Calculated properties

compound	space group	case	method	remark	result
amorphous InGaZnO4 of low density (4.75 g/cm³)	-	Zn atom (bonded to 4 O at 1.87 to 2.14 Å), defect-free, quenched sample 4	LAK on r²SCAN geometries	such values missed their lab check; a learned potential made the glass	⁶⁷Zn quadrupolar coupling constant C_Q 35.2 MHz
w-AlN(0001) capacitor with SrO-terminated SrMoO3(001) electrodes under short-circuit boundary conditions	-	8 cation planes thick, cubic perovskite SrMoO3 strained to fit the film, single domain	TASK on r²SCAN+rVV10 geometries	not checked against measurements; an electrode reconstructed; an interface reacted; sensitive to spin	internal electric field along the film normal (positive along the polarization) -22.8 MV/cm
amorphous 1:4:1 indium-gallium-zinc oxide	-	Ga atom (with a share of the trapped electrons; neighbours O at 1.86 and 1.94 Å; H at 2.15 Å; nearest metal Zn at 2.40 Å; 2.15 Å from the defect) at an O vacancy holding one H (charge -1; as H on metal; the missing O was bonded to 3 Ga; nearest metals Ga at 1.8 Å, Ga at 2.2 Å, Ga at 2.4 Å, Ga at 2.8 Å and Zn at 3.2 Å)	LAK on r²SCAN geometries	such values missed their lab check; a learned potential made the glass; it may ionize in a larger cell; metals trap two of the electrons, and in HSE06 such forms are almost never as stable as charge +1; the sign means little, as η is near 1	gallium-71 quadrupolar coupling C_Q 44.3 MHz; electric-field-gradient (EFG) asymmetry η 0.95
bare Ru(0001) versus amorphous SiO2 with 4.1 OH per nm²	-	initial uptake of (1-ethyl-1,4-cyclohexadiene)(ethylbenzene)ruthenium after the inhibitor bis(dimethylamino)dimethylsilane (100 Pa; a full layer wherever it stays), precursor at 10 Pa	transition-state theory on r²SCAN+rVV10 (no better than guessing on published processes)	this method missed its lab check on sticking probabilities; first steps on ideal surfaces, not a film's selectivity; one patch of a glass that a learned potential made; the reference surface relaxed to a lower form; the slab has a lower form; this approach missed its lab check on selectivity; uptake on Ru(0001) is rough; uptake on SiO2 is rough	log10 of the Ru(0001)/SiO2 uptake rate ratio at 150 °C 2.5; log10 of the Ru(0001)/SiO2 uptake rate ratio at 250 °C 2.4; log10 of the Ru(0001)/SiO2 uptake rate ratio at 350 °C 2.3
hydrogen-terminated 4H-SiC (0001) with bilayer-height steps	-	reaction SiH2(g) + H* → SiH3* (insertion in a surface bond) at a surface C atom at a step's edge, 2.62 nm² cell	transition-state theory on HSE06-D3(BJ)//r²SCAN+rVV10	not checked against measurements; a barrierless path may exist	log₁₀ of the first-order rate constant for reaction from the adsorbed state, in s⁻¹, at 1100 °C 9.6
gaseous BN	-	name: boron mononitride	ωB97M-V//ωB97X-D3(BJ)	the singlet is spin-contaminated, so the true gap is probably about twice this	singlet–triplet electronic energy gap (ES − ET) 0.21 eV
Si(100)-2×1 surface saturated with H–Si–Si–OH dimers, all oriented the same way within a row	-	O atom (in CO; bonded to C) of reacted CO (inserted into a surface Si-Si bond), coverage 0.85 per nm²	PBEsol ΔSCF on r²SCAN+rVV10 geometries	other products may be lower; less sure, as electrons probably drifted into a level that the hole pulls down	O 1s BE (vs. E_vac of the adsorbate-free surface, one-point calibration to experiment) 535.37 eV
Mo	Im-3m	substitutional Te on the Mo site at the maximum of the generalized stacking fault energy (GSFE) curve for 1/2[1-11] slip on the (110) plane	r2SCAN	-	net atomic charge of Te from Bader analysis, site nearest the fault plane -0.66 e; nearest-neighbour distance of Te at the site closest to the fault plane 2.773 Å; Bader charge on Te in the bulk-like region far from the fault -0.69 e; distance between Te and its closest neighboring atom, far from the fault 2.785 Å; V_rel (far from the fault) 3.9 Å^3
Sn-doped BaTiO3 perovskite (7 Sn replacing Ti per 8 f.u.)	-	one quasi-random cell, stress-free	PBEsol	not checked against measurements	energy measured from the phase-separated perovskites 0.125 BaTiO3 + 0.875 BaSnO3 -0.7 meV per formula unit
CH3CH(CH2)NC/Ni(111)	-	-	rev-vdW-DF2	-	net charge of the adsorbed species by Bader analysis -0.48 e; adsorption-induced work function change at a coverage of one adsorbate per 0.85 nm² -0.60 eV; top harmonic vibrational frequency of the adsorbed species 3027 cm^-1
amorphous HfO2 with 6.7 OH per nm²	-	reaction C3H7Cl2Si* + H2O → C3H8Cl2OSi + H* at a full inhibitor layer of trichloro(propyl)silane (bound by Si(nPr)Cl3 + H* → SiC3H7Cl2* + HCl; 2.5 per nm²), 1.19 nm² cell	ωB97M-V//r²SCAN+rVV10	r2SCAN+rVV10 missed its lab check on layers' densities and losses; one patch of a glass that a learned potential made; other bonds change too	reaction energy to the adsorbed products, relative to the separated reactants 0.60 eV; E(separated products) − E(separated reactants) 1.08 eV; reaction energy for desorption of the gaseous product 0.49 eV
Ru2Al3	I4/mmm	Al vacancy, the 2a Al site	RPBE + dilute-defect thermodynamics	not checked against measurements	effective defect formation energy in the stoichiometric compound at low temperature 3.32 eV
amorphous In-Ga oxide (In:Ga = 1:2)	-	In atom (neighbours O at 2.19, 2.21, 2.23, 2.28 and 2.30 Å; H at 1.87 Å; nearest metal Ga at 3.14 Å; 1.87 Å from the defect) at interstitial H (charge -1; as H on metal; nearest metals In at 1.9 Å, In at 1.9 Å, Ga at 2.7 Å, Ga at 2.8 Å and Ga at 3.3 Å)	HSE06 on r²SCAN geometries	such values missed their lab check, which had only other elements; a learned potential made the glass; usually not the lowest form at this charge; the sign means little, as η is near 1	C_Q(¹¹⁵In) 213 MHz; electric-field-gradient (EFG) asymmetry η 0.94
gaseous SeO2Cl2	-	name: dichlorodioxoselenium	ωB97X-D3(BJ)	-	distance from the selenium centre to a ligand oxygen atom 1.582 Å; distance from the selenium centre to a ligand chlorine atom 2.130 Å; ∠Cl–Se–Cl 99 degrees; angle subtended at Se by Cl and O 108 degrees; ∠O–Se–O 123 degrees
alpha-Al2O3	-	As-for-Al substitution, charge -1, spin 1/2, about C3 symmetry, nucleus: As with 3 O at 1.98 Å, part of the defect and with the most spin	HSE06	-	⁷⁵As NQCC -384 MHz; EFG asymmetry (Vxx − Vyy)/Vzz 0.00; N↑ − N↓ in the atom's Voronoi cell 0.648 electrons; site-projected net spin of s character (PAW sphere) -0.004 electrons; PAW-sphere p spin population of the atom 0.448 electrons; d contribution to the site's PAW-sphere spin magnetisation 0.009 electrons
gaseous FeOBr⁻	-	quintet, anion of: bromooxoiron	ωB97X-D3(BJ)	-	ZPVE 0.084 eV
TiN(111), with a full layer of O in the places of the next N, and H on one O in three	-	reaction O-H* + MoCl5 → O-MoCl4* + HCl at a full inhibitor layer of trimethoxy(propyl)silane (bound by Si(nPr)(OMe)3 + H* → SiC5H13O2* + CH4O; 1.8 per nm²), less one molecule per cell,, 1.62 nm² cell	optB88-vdW//r²SCAN+rVV10	not checked against measurements; the adsorbed precursor is ionized, so this holds only at about one per cell	activation barrier relative to the adsorbed state 0.79 eV
CH2CH(CH)O* → CH2CH(C)O* + H* on Rh(211)	-	-	rev-vdW-DF2	this method missed its lab check	barrier height from the adsorbed reactant to the transition state 0.50 eV
Cu2O(100) with 5.6 bridging OH per nm² (a model of copper's native oxide)	-	TiCl4 adsorbed, 1.43 nm² cell	r²SCAN+rVV10	includes a rearrangement of the surface	adsorption-induced change in cell dipole moment, positive with the positive end outward -0.71 e Å; ZPE correction to E_ads 0.00 eV; adsorption entropy ΔS_ads at 250 °C and 1 bar, harmonic approximation -164 J/(mol K)
2H-WSe2	P63/mmc	Sn on Se's site	r²SCAN+rVV10 with HSE06 band edges	-	E(0/1−) - E_VBM 0.66 eV; E_CBM - E(0/1−) 0.85 eV; E(1−/2−) - E_VBM 1.08 eV; E_CBM - E(1−/2−) 0.42 eV
clean Al(110) surface after uptake of 6.7 S atoms/nm²	-	removal of one surface atom as Al(g), 0.90 nm² cell	RPBE//r²SCAN+rVV10	not checked against measurements; a rebuilt layer, which a real surface needn't reach; an upper bound	removal energy at the easiest site found, with any ligands taken from the surface 3.56 eV
Si vacancy near the interface of HfO2/SiO2 on Si0.75Ge0.25(001) strained to Si	-	1.7 Å into the Si0.75Ge0.25 from interface 1, the upper (001) face of Si0.75Ge0.25 against SiO2, at a site bonded to 1 Ge + 3 Si	r2SCAN	one site in one model; one charge is only metastable; a nearby site is lower; a lower state of another sort isn't counted; includes a wider rearrangement of the stack; not converged with the cell's size; an unsure charge correction; the same calculation in HSE06 missed its lab check	energy of the 0/-4 transition level relative to the valence-band edge of Si0.75Ge0.25 -0.14 eV; energy of the -2/-4 transition level relative to the valence-band edge of Si0.75Ge0.25 -0.67 eV
intermediate in the aqueous cleavage of the Si-As bond of SiH2(OH)-AsH2 (a cluster model of arsenic-doped silicon) by HF2⁻	-	3 further explicit waters, etchant at 1 mol/L, associative path; at this point: adduct	B3LYP-D4/C-PCM	-	interatomic distance r(Si-As) for the bond to the departing group 2.402 Å; Si–F bond distance (new bond) 1.765 Å; angle between the newly formed bond and the leaving-group bond 91 degrees
gaseous MoOCl(OtBu)	-	name: (tert-butoxo)chlorooxomolybdenum	binary-encounter-Bethe (BEB) theory on Hartree-Fock orbitals with an ωB97M-V threshold	not checked against measurements; Hartree-Fock's electronic state may differ from DFT's	electron-impact TICS at 10 eV 0.107 Å²; electron-impact TICS at 12 eV 0.284 Å²; electron-impact TICS at 15 eV 1.55 Å²; electron-impact TICS at 20 eV 5.61 Å²; electron-impact TICS at 30 eV 12.0 Å²; electron-impact TICS at 50 eV 17.7 Å²